La8PtCu2 in C2/m by r²SCAN -> average Bader volume of La 29.5 Å3, average Bader volume of Pt 36.3 Å3, average Bader volume of Cu 29.1 Å3
Au3Pd6Mn in Pbam by r²SCAN -> average Bader volume of Mn 10.9 Å3, average Bader volume of Pd 15.6 Å3, average Bader volume of Au 17.6 Å3
NaSn2IBr4 in C2/m by r²SCAN+rVV10 -> average Bader volume of Na 9.4 Å3, average Bader volume of Sn 23.6 Å3, average Bader volume of I 43.2 Å3, average Bader volume of Br 35.6 Å3
PdRuW in Cmcm by r²SCAN -> average Bader volume of W 14.0 Å3, average Bader volume of Ru 14.9 Å3, average Bader volume of Pd 15.1 Å3